Computed values

According to RPBE//rev-vdW-DF2, the reaction Ru(EtCp)2* → Ru(cyclo[C(CH2CH3)CCHCHCH])(EtCp)* + H* on Ru(10-15) precovered with 11.8 H per nm² (1.69 nm² cell) has a transition-state energy relative to the gas-phase reactant of 2.70 eV and a transition-state energy relative to that on the clean surface, both referenced to the gas phase of 2.39 eV.

At the r2SCAN+rVV10//rev-vdW-DF2 level, N2H4(ad) → 2 NH2(ad) on Mo(110) (CO precoverage: 7.1 nm⁻²) (supercell area of 1.12 nm²) (remark: the same calculation in rev-vdW-DF2 missed its lab check on clean surfaces' barriers; any barrier to entering the layer is left out) shows a transition-state energy relative to the gas-phase reactant of -1.65 eV.

According to r2SCAN+rVV10//rev-vdW-DF2, the reaction Rh(C2H4)2(acac)* → Rh(CH3C(O)CHC(CH2)O)(C2H4)2* + H* on Rh(211) precovered with 1.7 acac per nm² (1.78 nm² cell, acac: acetylacetonate) (remark: the same calculation in rev-vdW-DF2 missed its lab check on clean surfaces' barriers; any barrier to entering the layer is left out; the slab's lower magnetic state isn't used) has a transition-state energy relative to the gas-phase reactant of -1.31 eV.

According to RPBE//rev-vdW-DF2, the reaction IrCp(CO)2* → Ir(CO)2* + (Cp)* on Ir(111) precovered with 5.6 CO per nm² (1.61 nm² cell) has a transition-state energy relative to the gas-phase reactant of 1.14 eV and a transition-state energy relative to that on the clean surface, both referenced to the gas phase of 2.07 eV.

At the optB88-vdW//rev-vdW-DF2 level, the reaction Al(CH3)3* → Al(CH3)2* + CH3* on Al/Ni-terminated NiAl(110) precovered with 1.2 dmap per nm² (1.64 nm² cell, dmap: 1-dimethylamino-2-propoxide) (remark: the same calculation in rev-vdW-DF2 missed its lab check on clean surfaces' barriers; counts from the reactant's rearranged layer; the top may be too high, as its layer is in a higher form than the reactant's; the search may have missed a lower arrangement of the layer) shows a transition-state energy relative to the gas-phase reactant of -0.57 eV.

At the r2SCAN+rVV10//rev-vdW-DF2 level, the reaction Al(C2H5)2(EtCp)* → Al(C2H5)2* + (EtCp)* on Al/Ru-terminated RuAl(110) (remark: the same calculation in rev-vdW-DF2 missed its lab check; the slab's lower magnetic state isn't used) shows a transition-state energy relative to the gas-phase reactant of -3.48 eV.

According to RPBE//rev-vdW-DF2, the reaction SiH3Cl* → SiH2Cl* + H* on Si-terminated CoSi2(111) precovered with 1.8 PF3 per nm² (1.12 nm² cell) (remark: any barrier to entering the layer is left out; the saddle is mainly another motion than the bond's breaking; DFT didn't follow the whole path) has a transition-state energy relative to the gas-phase reactant of 0.80 eV.